Simulation summary

Sc3Ni6Ge2 (#229)
functional: r²SCAN
ħω_p (intraband, unscreened): 1.77 eV
energy of the lowest-lying plasmon: 14.88 eV
localised surface plasmon Q factor (−ε1/ε2) for 633 nm light: 0.46
percentage of solar radiation absorbed by an opaque slab: 39 %
luminous transmittance of a 10 nm thick film: 23 %
average imaginary part of the interband relative permittivity (800–2500 nm): 41